| crystal | theory | remark | result |
|---|---|---|---|
| MoTe$_{2}$(0001) [P6$_{3}$/mmc] contacted by ScPt(111) [Pm-3m] | r2SCAN+rVV10 with HSE06 band edges | this method failed a lab check: a barrier's change between two metals on one substrate | electron barrier 0.391 eV; hole barrier 0.818 eV |
| BaAg$_{2}$(011) [Imma]/Cu(100) [Fm-3m] junction, fit 2 | r2SCAN+rVV10 | - | work of separation 1.83 J/m²; shortest distance across 2.57 Å; contact potential -2.27 eV |